Calculated properties

Crystal; Space group; Method; Highest phonon frequency ω_max [cm^-1]; Average phonon frequency [cm^-1]; Debye temperature θD from the average phonon frequency [K]; Largest frequency gap in the phonon band structure [cm^-1]; ZPE [meV atom⁻¹]; cv at 298 K [J g⁻¹ K⁻¹]
monoclinic Ti5VC6; C2/m; r²SCAN; 750; 446; 856; 27; 83.0; 0.563